Simulation summary

1. mono-H-terminated Ge(111), one H per top-layer Ge, etch step (*Ge)GeCl3 + Cl(g) → *Ge• + GeCl4(g) (Cl• breaking the last Ge-Ge back bond), 1.25 nm² cell: r2SCAN+rVV10 (remark: not checked against measurements; its electronic state is in doubt) desorption energy (E_des) of the gas-phase product 0.29 eV